Computed values

With MS0, we obtain for Ba3SeTe2 (P-3m1) an E_form of -2.06 eV per atom. With DFT-PBEsol, we obtain for NaSbSe2 (No. 166) (+1.5% biaxial strain in the (11-20) plane) a volume of 25.9 Å3/atom. Calculations on Ruddlesden-Popper Ba2PbO4 (I4/mmm) with DFT-PBEsol (remark: without LO-TO splitting) yield a highest optical phonon frequency at Γ of 557 cm-1. With PET-OMAD-S (machine-learned potential), we obtain for intermetallic Nb8Cu3Ag (No. 107) a polycrystalline transverse sound velocity of 2.032 km s⁻¹ and an elastic Debye temperature θD of 270.8 K.